Relaxed structures from a DFT study of interstitial Na at the Cd core of the Frank partial of interstitial type in CdTe (F-43m)

They can include metastable forms and reference structures, such as a clean host or a free molecule. Learned potentials proposed many of the starting structures, and made any amorphous part.

The defect in the dipole's cell (Cd312NaTe312), relaxed in r2SCAN:
625
Lattice="24.1519 -24.6526 0.0031 23.9229 24.6526 -0.1369 0 0 18.5481" pbc="T T T"
Cd 30.873 -3.428 -0.06
Cd 25.356 0.468 -0.051
Te 25.333 3.322 -0.061
Te 33.532 3.295 -0.094
Cd 28.057 4.236 -0.088
Te 19.892 7.142 -0.064
Te 28.065 7.1 -0.086
Te 36.003 7.907 -0.109
Cd 22.615 8.017 -0.08
Cd 30.715 8.17 -0.089
Cd 38.535 9.301 -0.132
Te 22.702 10.871 -0.092
Te 30.776 11.034 -0.104
Te 14.667 11.642 -0.058
Cd 25.392 11.803 -0.104
Cd 17.441 12.196 -0.072
Cd 33.318 12.347 -0.126
Te 17.414 15.03 -0.09
Cd 28.098 15.653 -0.122
Cd 27.953 -18.419 -0.027
Te 27.953 -15.604 -0.024
Cd 30.646 -14.754 -0.021
Cd 22.666 -14.646 -0.023
Te 14.711 -12.517 0.018
Te 30.657 -11.939 -0.027
Te 22.662 -11.817 -0.022
Cd 33.428 -11.343 -0.031
Cd 17.279 -11.246 -0.005
Cd 25.333 -10.84 -0.029
Te 9.534 -9.469 0.008
Te 33.388 -8.491 -0.044
Te 17.385 -8.404 -0.004
Cd 12.081 -8.152 0.03
Te 25.367 -8.003 -0.033
Cd 36.169 -7.971 -0.033
Cd 19.963 -7.155 -0.022
Cd 28.072 -7.1 -0.039
Cd 6.791 -5.087 0.017
Te 36.119 -5.097 0.027
Te 19.99 -4.297 -0.022
Te 28.13 -4.253 -0.046
Cd 22.667 -3.3 -0.036
Te 6.741 -2.268 0.001
Te 30.872 -0.541 -0.04
Te 22.637 -0.444 -0.042
Cd 33.617 0.237 -0.038
Cd 17.083 0.32 -0.032
Te 17.045 3.329 0.02
Cd 19.773 4.257 -0.04
Te 11.886 8.562 0.026
Cd 14.726 8.774 -0.034
Te 12.252 -5.327 0.055
Cd 37.623 2.231 0.313
Cd 11.852 5.804 0.299
Te 8.1 1.57 2.012
Cd 13.699 -1.022 2.093
Cd 45.557 2.413 2.123
Te 40.262 -5.791 2.221
Cd 43.008 -5.128 2.2
Te 16.033 -4.676 2.241
Te 43.09 -2.309 2.188
Cd 40.473 -1.312 2.216
Cd 8.09 -1.227 2.229
Te 40.238 1.475 2.225
Cd 5.398 2.407 2.18
Te 29.453 3.311 2.247
Te 12.882 4.107 2.236
Cd 32.137 4.308 2.207
Te 37.419 4.472 2.245
Cd 39.994 5.794 2.193
Te 23.981 7.087 2.243
Te 32.112 7.211 2.212
Cd 26.682 8.028 2.227
Cd 34.556 8.707 2.187
Te 26.749 10.881 2.216
Te 18.672 11.078 2.242
Te 34.711 11.545 2.195
Cd 21.399 11.869 2.227
Cd 29.401 11.931 2.212
Te 21.441 14.708 2.206
Te 29.475 14.781 2.196
Cd 24.129 15.61 2.199
Cd 16.119 16.038 2.234
Cd 32.064 15.98 2.19
Te 24.137 18.445 2.177
Cd 26.786 19.433 2.182
Cd 24.162 23.237 2.157
Te 24.252 -23.246 2.267
Te 21.425 -19.431 2.299
Cd 24.053 -18.405 2.296
Te 16.029 -16.054 2.332
Te 31.95 -15.743 2.286
Te 23.995 -15.583 2.297
Cd 18.637 -14.892 2.312
Cd 26.654 -14.614 2.289
Te 34.716 -12.352 2.311
Te 18.679 -12.063 2.311
Te 26.668 -11.788 2.291
Cd 13.316 -11.744 2.343
Cd 21.293 -10.917 2.296
Cd 29.371 -10.911 2.287
Te 37.471 -9.074 2.268
Te 21.337 -8.073 2.294
Te 29.408 -8.076 2.28
Cd 15.972 -7.531 2.284
Cd 32.165 -7.34 2.271
Cd 24.008 -7.073 2.286
Te 8.25 -5.843 2.309
Te 32.202 -4.466 2.264
Te 24.053 -4.225 2.279
Cd 34.966 -3.715 2.309
Cd 18.59 -3.389 2.298
Cd 26.761 -3.312 2.271
Te 2.873 -2.385 2.32
Te 35.122 -0.788 2.349
Te 18.528 -0.506 2.294
Te 26.759 -0.457 2.269
Cd 29.475 0.443 2.258
Cd 21.231 0.477 2.273
Te 21.189 3.339 2.279
Cd 23.926 4.232 2.26
Cd 15.671 4.588 2.261
Te 5.072 5.217 2.274
Cd 7.721 6.103 2.281
Te 15.866 7.505 2.271
Cd 18.618 8.218 2.255
Cd 13.375 12.717 2.265
Te 13.455 -8.908 2.366
Cd 10.826 -4.585 2.365
Cd 10.567 9.477 2.377
Te 10.9 -1.748 2.458
Cd 37.895 2.121 3.938
Cd 33.499 0.389 4.414
Cd 41.78 2.322 4.424
Cd 11.81 5.47 4.45
Cd 38.935 -4.852 4.55
Te 39.034 -2.034 4.525
Cd 44.457 -1.422 4.472
Te 44.392 1.39 4.466
Te 4.035 1.454 4.485
Cd 8.993 2.371 4.544
Te 33.542 3.347 4.547
Te 41.438 5.102 4.498
Te 28.062 7.106 4.547
Te 35.982 7.939 4.504
Cd 30.724 8.142 4.527
Cd 38.527 9.29 4.526
Te 22.704 10.873 4.546
Te 30.778 11.014 4.521
Cd 25.394 11.809 4.533
Cd 33.308 12.353 4.508
Te 25.453 14.655 4.517
Te 17.41 14.991 4.541
Cd 20.152 15.7 4.525
Cd 28.107 15.67 4.511
Te 20.17 18.524 4.495
Te 28.132 18.508 4.493
Cd 22.853 19.411 4.503
Te 22.921 22.242 4.481
Cd 25.54 -22.228 4.55
Te 25.326 -19.405 4.609
Cd 20.135 -18.494 4.624
Cd 27.965 -18.431 4.599
Te 20.041 -15.691 4.629
Te 27.949 -15.612 4.602
Cd 30.636 -14.756 4.585
Cd 22.676 -14.635 4.618
Te 30.654 -11.939 4.603
Te 22.664 -11.808 4.617
Cd 33.418 -11.316 4.626
Cd 17.279 -11.224 4.621
Cd 25.336 -10.835 4.61
Te 33.386 -8.473 4.6
Te 17.368 -8.379 4.603
Te 25.371 -7.998 4.606
Cd 36.172 -7.985 4.577
Cd 19.961 -7.168 4.613
Cd 28.077 -7.101 4.599
Cd 6.824 -5.056 4.606
Te 36.122 -5.103 4.56
Te 20.002 -4.309 4.598
Te 28.128 -4.251 4.596
Cd 14.716 -3.924 4.631
Cd 30.874 -3.453 4.579
Cd 22.675 -3.299 4.596
Te 6.864 -2.227 4.572
Cd 4.181 -1.363 4.611
Te 30.843 -0.552 4.595
Te 22.651 -0.444 4.585
Cd 17.13 0.421 4.619
Cd 25.369 0.468 4.59
Te 25.335 3.322 4.58
Te 16.995 3.371 4.58
Cd 28.051 4.247 4.564
Cd 19.751 4.258 4.587
Cd 35.795 5.114 4.583
Te 8.998 5.175 4.605
Te 19.888 7.142 4.577
Cd 22.611 8.018 4.562
Te 11.866 8.316 4.629
Cd 14.676 8.729 4.576
Te 14.633 11.593 4.584
Cd 17.41 12.155 4.557
Te 14.724 -12.528 4.651
Te 9.527 -9.462 4.651
Cd 12.054 -8.102 4.68
Te 14.608 -1.068 4.682
Te 12.162 -5.27 4.753
Cd 36.84 -0.244 4.875
Te 11.735 1.778 4.951
Cd 11.584 -1.083 5.083
Te 40.295 -5.826 6.835
Te 43.203 -2.367 6.798
Cd 40.61 -1.378 6.758
Te 7.697 1.408 6.809
Te 40.589 1.417 6.808
Cd 45.613 2.406 6.789
Te 37.432 4.593 6.848
Cd 40.034 5.783 6.839
Te 32.111 7.225 6.845
Cd 34.556 8.719 6.82
Te 34.706 11.557 6.825
Cd 29.401 11.93 6.83
Te 21.443 14.704 6.845
Te 29.468 14.78 6.83
Cd 24.134 15.605 6.838
Cd 32.049 15.994 6.827
Te 24.156 18.44 6.818
Cd 26.807 19.436 6.813
Cd 18.894 19.476 6.825
Cd 24.193 23.254 6.786
Te 24.327 -23.227 6.902
Te 21.424 -19.44 6.945
Te 29.228 -19.389 6.93
Cd 24.049 -18.415 6.928
Te 31.933 -15.702 6.917
Te 23.998 -15.592 6.932
Cd 18.639 -14.872 6.945
Cd 26.661 -14.633 6.927
Te 34.72 -12.395 6.924
Te 18.676 -12.043 6.942
Te 26.659 -11.805 6.928
Cd 21.295 -10.91 6.938
Cd 29.36 -10.94 6.924
Te 37.466 -9.077 6.892
Te 21.338 -8.066 6.933
Te 29.384 -8.104 6.921
Cd 16 -7.591 6.949
Cd 32.135 -7.384 6.926
Cd 24.01 -7.064 6.924
Te 16.116 -4.742 6.932
Te 32.157 -4.515 6.911
Te 24.054 -4.216 6.92
Cd 34.952 -3.962 6.895
Cd 18.634 -3.373 6.915
Cd 26.766 -3.304 6.922
Te 2.908 -2.379 6.917
Te 34.849 -0.998 6.861
Te 18.569 -0.497 6.914
Te 26.774 -0.448 6.912
Cd 21.257 0.485 6.901
Cd 29.496 0.46 6.935
Cd 5.093 2.456 6.887
Te 21.181 3.347 6.906
Te 29.456 3.321 6.889
Cd 23.918 4.237 6.896
Cd 32.134 4.323 6.877
Cd 7.739 6.159 6.912
Te 23.983 7.09 6.88
Te 15.841 7.493 6.912
Cd 26.683 8.03 6.866
Cd 18.612 8.215 6.896
Cd 10.569 9.414 6.918
Te 26.748 10.883 6.852
Te 18.665 11.073 6.879
Cd 21.396 11.863 6.864
Cd 13.37 12.715 6.903
Cd 16.12 16.004 6.859
Te 16.047 -16.058 6.974
Cd 13.316 -11.751 6.963
Te 13.464 -8.92 6.976
Te 8.189 -5.831 6.957
Cd 8.107 -1.401 6.96
Cd 37.789 1.797 7.018
Cd 15.937 4.544 6.973
Cd 10.721 -4.508 7.087
Te 13.008 4.725 7.105
Te 10.781 -1.739 7.601
Te 12.035 2.143 7.663
Te 14.563 -0.902 8.822
Cd 9.243 2.53 8.814
Cd 36.894 -0.328 8.865
Te 39.12 -2.078 9.031
Cd 38.956 -4.882 9.145
Cd 44.475 -1.42 9.118
Te 44.404 1.389 9.12
Te 35.979 8.002 9.145
Cd 30.709 8.18 9.146
Cd 38.524 9.323 9.149
Cd 33.312 12.362 9.144
Te 28.103 18.487 9.144
Cd 22.865 19.419 9.137
Te 22.948 22.248 9.109
Te 30.654 -11.943 9.246
Cd 33.425 -11.351 9.246
Cd 25.337 -10.834 9.246
Te 33.387 -8.498 9.241
Te 25.373 -7.996 9.242
Cd 36.175 -8.019 9.22
Cd 28.077 -7.09 9.241
Te 36.146 -5.144 9.205
Te 28.148 -4.24 9.237
Cd 14.694 -3.743 9.16
Cd 30.9 -3.433 9.247
Cd 22.669 -3.297 9.24
Te 30.895 -0.532 9.245
Te 22.638 -0.441 9.229
Cd 17.081 0.322 9.243
Cd 25.356 0.472 9.226
Te 3.964 1.439 9.243
Cd 41.766 2.263 9.222
Te 25.334 3.326 9.213
Te 33.582 3.426 9.194
Cd 28.056 4.244 9.222
Cd 19.772 4.258 9.238
Te 41.44 5.056 9.155
Cd 35.908 5.175 9.205
Te 9.077 5.269 9.222
Te 19.892 7.143 9.213
Te 28.061 7.107 9.183
Cd 22.615 8.018 9.202
Cd 14.723 8.769 9.244
Te 22.702 10.872 9.186
Te 30.774 11.043 9.15
Te 14.665 11.638 9.223
Cd 25.394 11.802 9.174
Cd 17.441 12.182 9.203
Te 25.445 14.647 9.161
Te 17.422 15.014 9.183
Cd 20.167 15.705 9.168
Cd 28.101 15.651 9.154
Te 20.182 18.526 9.152
Cd 25.486 -22.216 9.269
Te 25.312 -19.395 9.256
Cd 20.12 -18.506 9.269
Cd 27.952 -18.423 9.252
Te 20.039 -15.699 9.258
Te 27.953 -15.607 9.252
Cd 30.645 -14.758 9.254
Cd 22.673 -14.645 9.251
Te 14.716 -12.499 9.29
Te 22.667 -11.816 9.252
Cd 17.286 -11.239 9.272
Te 9.528 -9.455 9.278
Te 17.388 -8.398 9.269
Cd 12.077 -8.143 9.3
Cd 19.967 -7.151 9.252
Te 12.248 -5.319 9.328
Cd 6.794 -5.091 9.295
Te 19.993 -4.294 9.251
Te 6.747 -2.272 9.281
Cd 4.09 -1.379 9.272
Cd 33.538 0.509 9.285
Te 17.044 3.33 9.295
Te 11.883 8.556 9.3
Cd 11.849 5.798 9.573
Cd 37.856 2.022 10.04
Te 35.261 -0.926 11.247
Te 8.101 1.569 11.293
Te 43.154 -2.348 11.415
Cd 40.531 -1.413 11.376
Cd 13.699 -1.02 11.369
Te 40.293 1.377 11.435
Cd 39.92 5.752 11.421
Te 40.27 -5.811 11.48
Cd 43.022 -5.161 11.467
Te 16.033 -4.669 11.513
Cd 35.021 -3.86 11.508
Cd 8.089 -1.228 11.511
Te 26.762 -0.451 11.534
Cd 21.234 0.48 11.548
Cd 5.399 2.404 11.469
Cd 45.559 2.412 11.469
Te 29.48 3.308 11.516
Te 12.883 4.105 11.511
Cd 23.934 4.232 11.542
Cd 32.135 4.415 11.519
Te 37.405 4.423 11.475
Cd 15.672 4.589 11.537
Te 23.989 7.088 11.52
Te 32.097 7.301 11.465
Te 15.866 7.507 11.55
Cd 26.693 8.029 11.509
Cd 18.619 8.219 11.533
Cd 34.56 8.75 11.468
Te 26.755 10.882 11.493
Te 18.672 11.079 11.523
Te 34.706 11.587 11.472
Cd 21.401 11.866 11.508
Cd 29.41 11.927 11.482
Cd 13.372 12.723 11.544
Te 21.441 14.705 11.493
Te 29.478 14.779 11.471
Cd 24.13 15.608 11.481
Cd 16.115 16.02 11.498
Cd 32.068 15.978 11.473
Te 24.138 18.442 11.468
Cd 26.788 19.429 11.464
Cd 24.168 23.234 11.45
Te 24.253 -23.249 11.575
Te 21.422 -19.432 11.593
Cd 24.048 -18.406 11.581
Te 16.041 -16.082 11.583
Te 31.949 -15.745 11.561
Te 23.993 -15.585 11.574
Cd 18.635 -14.902 11.58
Cd 26.652 -14.615 11.564
Te 34.715 -12.354 11.587
Te 18.684 -12.07 11.582
Te 26.668 -11.788 11.565
Cd 13.315 -11.724 11.61
Cd 21.295 -10.919 11.569
Cd 29.371 -10.911 11.561
Te 37.463 -9.067 11.551
Te 13.453 -8.89 11.638
Te 21.339 -8.074 11.567
Te 29.409 -8.077 11.555
Cd 15.973 -7.523 11.556
Cd 32.162 -7.326 11.553
Cd 24.009 -7.072 11.561
Te 8.251 -5.845 11.589
Cd 10.826 -4.583 11.643
Te 32.217 -4.455 11.565
Te 24.056 -4.224 11.551
Cd 18.591 -3.385 11.571
Cd 26.764 -3.304 11.556
Te 2.879 -2.389 11.605
Te 18.53 -0.502 11.567
Cd 29.494 0.419 11.614
Te 21.194 3.342 11.554
Te 5.072 5.215 11.553
Cd 7.721 6.102 11.556
Te 10.9 -1.746 11.738
Cd 10.566 9.475 11.651
Cd 37.064 -0.074 13.373
Te 39.09 -2.068 13.699
Cd 44.418 -1.407 13.743
Te 44.247 1.4 13.739
Te 41.384 5.092 13.749
Cd 11.814 5.472 13.723
Cd 38.919 -4.87 13.797
Na 33.784 0.522 13.828
Te 4.029 1.454 13.774
Cd 41.59 2.301 13.802
Cd 9.004 2.374 13.819
Te 33.56 3.59 13.818
Cd 28.083 4.235 13.84
Cd 35.852 5.179 13.824
Te 28.075 7.101 13.824
Cd 22.619 8.018 13.839
Te 36.029 7.992 13.759
Cd 30.73 8.162 13.815
Cd 38.563 9.328 13.763
Te 22.709 10.874 13.825
Te 30.78 11.033 13.803
Cd 25.4 11.81 13.811
Cd 17.407 12.163 13.835
Cd 33.318 12.353 13.807
Te 25.455 14.656 13.799
Te 17.399 15 13.822
Cd 20.143 15.703 13.807
Cd 28.112 15.665 13.79
Te 20.154 18.527 13.79
Te 28.133 18.505 13.775
Cd 22.835 19.422 13.781
Te 22.888 22.254 13.758
Cd 25.534 -22.231 13.859
Te 25.328 -19.407 13.891
Cd 20.085 -18.518 13.904
Cd 27.965 -18.429 13.876
Te 20.029 -15.708 13.903
Te 27.947 -15.612 13.877
Cd 30.635 -14.755 13.86
Cd 22.66 -14.647 13.892
Te 14.734 -12.499 13.915
Te 30.654 -11.939 13.877
Te 22.657 -11.819 13.892
Cd 33.417 -11.309 13.899
Cd 17.292 -11.211 13.888
Cd 25.328 -10.845 13.885
Te 9.531 -9.461 13.936
Te 33.384 -8.468 13.874
Te 17.372 -8.37 13.873
Te 25.363 -8.009 13.88
Cd 36.166 -7.948 13.861
Cd 19.965 -7.163 13.885
Cd 28.068 -7.113 13.876
Cd 6.824 -5.058 13.885
Te 36.104 -5.074 13.883
Te 20.002 -4.306 13.87
Te 28.12 -4.271 13.869
Cd 14.719 -3.923 13.906
Cd 30.842 -3.377 13.869
Cd 22.676 -3.297 13.868
Te 6.858 -2.228 13.854
Cd 4.176 -1.363 13.901
Te 30.908 -0.543 13.858
Te 22.654 -0.442 13.857
Cd 17.133 0.422 13.894
Cd 25.377 0.465 13.862
Te 25.352 3.322 13.853
Te 16.998 3.372 13.855
Cd 19.755 4.26 13.862
Te 9.002 5.178 13.879
Te 19.893 7.144 13.853
Te 11.868 8.318 13.903
Cd 14.676 8.738 13.852
Te 14.629 11.603 13.865
Cd 12.056 -8.101 13.96
Te 12.165 -5.268 14.029
Te 14.612 -1.067 13.957
Te 11.745 1.78 14.233
Cd 11.589 -1.081 14.363
Cd 37.605 1.99 14.97
Cd 40.537 -1.348 16.001
Te 40.258 -5.806 16.118
Cd 43.005 -5.146 16.105
Te 43.142 -2.334 16.066
Cd 29.51 0.408 16.121
Te 7.708 1.409 16.084
Te 40.269 1.431 16.108
Cd 45.515 2.373 16.058
Cd 32.135 4.379 16.133
Cd 39.977 5.788 16.077
Cd 26.695 8.025 16.139
Cd 34.597 8.685 16.101
Te 26.753 10.878 16.129
Te 34.723 11.531 16.114
Cd 21.396 11.871 16.139
Cd 29.406 11.925 16.12
Te 21.438 14.713 16.126
Te 29.472 14.776 16.111
Cd 24.128 15.615 16.112
Cd 16.104 16.024 16.138
Cd 32.051 15.993 16.11
Te 24.143 18.452 16.097
Cd 26.797 19.44 16.087
Cd 24.155 23.257 16.069
Te 24.252 -23.224 16.178
Te 21.405 -19.459 16.213
Te 29.236 -19.384 16.204
Cd 24.028 -18.422 16.199
Te 16.04 -16.051 16.233
Te 31.936 -15.697 16.191
Te 23.987 -15.599 16.207
Cd 18.635 -14.873 16.216
Cd 26.651 -14.639 16.201
Te 34.72 -12.39 16.196
Te 18.673 -12.044 16.215
Cd 13.321 -11.758 16.235
Te 26.655 -11.811 16.202
Cd 21.292 -10.912 16.212
Cd 29.358 -10.943 16.199
Te 37.451 -9.052 16.181
Te 21.334 -8.068 16.207
Te 29.385 -8.11 16.195
Cd 16.002 -7.593 16.222
Cd 32.131 -7.359 16.193
Cd 24.006 -7.068 16.197
Te 8.193 -5.832 16.234
Te 16.118 -4.744 16.206
Te 32.158 -4.503 16.173
Te 24.046 -4.221 16.192
Cd 18.635 -3.374 16.189
Cd 26.758 -3.304 16.181
Te 2.875 -2.373 16.195
Cd 8.111 -1.402 16.234
Te 18.572 -0.497 16.188
Te 26.766 -0.452 16.189
Cd 21.261 0.484 16.174
Cd 5.109 2.462 16.161
Te 21.187 3.346 16.179
Te 29.474 3.298 16.162
Cd 23.927 4.232 16.162
Cd 15.942 4.548 16.246
Te 37.408 4.539 16.161
Cd 7.747 6.165 16.185
Te 23.992 7.086 16.154
Te 32.11 7.272 16.15
Te 15.845 7.498 16.184
Cd 18.615 8.222 16.168
Cd 10.572 9.42 16.192
Te 18.665 11.081 16.155
Cd 13.366 12.739 16.181
Te 13.467 -8.926 16.253
Cd 34.952 -3.886 16.272
Te 35.007 -1.014 16.31
Cd 10.726 -4.511 16.364
Te 13.013 4.734 16.379
Te 10.784 -1.741 16.878
Te 12.046 2.151 16.944
Cd 37.095 -0.25 18.002
Te 14.565 -0.907 18.095
Cd 9.253 2.535 18.088
Cd 38.923 -4.865 18.439
Cd 14.696 -3.747 18.436
Te 39.188 -2.068 18.385
Cd 44.394 -1.416 18.409
Te 44.254 1.399 18.393
Cd 41.613 2.324 18.406
Cd 35.726 5.089 18.43
Te 41.406 5.112 18.411
Te 25.444 14.648 18.43
Cd 20.157 15.731 18.442
Te 28.102 18.49 18.413
Te 20.157 18.555 18.426
Cd 22.843 19.437 18.409
Te 22.881 22.27 18.389
Cd 25.48 -22.213 18.509
Te 25.314 -19.393 18.519
Cd 20.116 -18.503 18.53
Te 20.03 -15.696 18.534
Cd 4.084 -1.375 18.536
Te 3.957 1.443 18.503
Te 9.08 5.273 18.497
